First-principles data

pristine p(2×2)-reconstructed Ge(100) with buckled dimers, surface Ge atom (bonded to 3 Ge, and to Ge of the adsorbate; 0.4 Å below the adsorbate-free surface's top heavy atom) beside reacted GeH4 (split into GeH3 (on Ge) and H (on Ge)), adsorbed at an areal density of 0.78/nm²
functional: r²SCAN on r²SCAN+rVV10 geometries
remark: other products may be lower
ground-state QTAIM charge of Ge: -0.01 e
Bader charge on core-ionised Ge, counting the hole's positive charge: -0.38 e